Calculated properties

RPA@r2SCAN gives tetragonal Ni$_{2}$AlGe (P4/mmm) (remark: doubtful: the cell and its end members may not have kept one structure) a ΔE$_{mix}$ vs. Pm$\bar{3}$m NiAl and Pm$\bar{3}$m NiGe of -30.02 meV atom⁻¹.